Computed values

formula	symmetry	case	method	remark	result
Ba$_{2}$Li$_{2}$SbAs	P$\bar{6}$m2, #187	self-trapped hole (STH)	r2SCAN+rVV10	no self-trapped carrier was found	self-trapping energy 0.00 eV
barium palladium sulfide BaPd$_{2}$S$_{4}$	P2$_{1}$/m, #11	self-trapped hole (STH)	DFT-r2SCAN	no self-trapped carrier was found	self-trapping energy 0.00 eV
sodium dysprosium chloride Na$_{3}$DyCl$_{6}$	P2$_{1}$/c, #14	electron self-trapping	r2SCAN+rVV10	-	self-trapping energy 0.83 eV; level position below the CBM 1.94 eV; structural distortion energy ΔE$_{dist}$ 1.11 eV
BaTe$_{2}$O$_{6}$	Cmcm, #63	self-trapped hole (STH)	DFT-r2SCAN	-	self-trapping energy 0.72 eV; height of the level above the top of the valence band 1.80 eV; structural distortion energy ΔE$_{dist}$ 1.08 eV; hopping energy barrier E$_{hop}$ 0.34 eV
RbBSe$_{3}$	P2$_{1}$/c, #14	self-trapped hole (STH)	r2SCAN+rVV10	no self-trapped carrier was found	self-trapping energy 0.00 eV
orthorhombic V$_{2}$O$_{5}$	Pmmn, #59	electron self-trapping	r2SCAN+rVV10	-	self-trapping energy 0.14 eV; level position below the CBM 0.50 eV; structural distortion energy ΔE$_{dist}$ 0.36 eV
potassium telluride K$_{2}$Te	Fm$\bar{3}$m, #225	self-trapped hole (STH)	r2SCAN+rVV10	-	self-trapping energy 0.30 eV; height of the level above the top of the valence band 0.71 eV; structural distortion energy ΔE$_{dist}$ 0.41 eV; hopping energy barrier E$_{hop}$ 0.06 eV
InAsS$_{3}$	Cmc2$_{1}$, #36	electron self-trapping	r2SCAN+rVV10	no self-trapped carrier was found	self-trapping energy 0.00 eV
orthorhombic AlLi$_{3}$F$_{6}$	-	electron self-trapping	DFT-r2SCAN	-	self-trapping energy 0.70 eV; level position below the CBM 4.47 eV; structural distortion energy ΔE$_{dist}$ 3.77 eV